Computed values

- orthorhombic GaRh5CoMo (Pmmm, no. 47): DFT (PBEsol) lowest zone-centre optic mode frequency (negative when imaginary) 122.1 cm⁻¹
- tetragonal Li2NaBrI2 (I4/mmm, no. 139), at 2 GPa: DFT (PBEsol) lowest zone-centre optic mode frequency (negative when imaginary) 45.37 cm⁻¹, ⟨ε_∞⟩ 4.000, polarization-averaged long-wavelength refractive index 2.000, optical anisotropy Δn (n_e − n_o) -0.026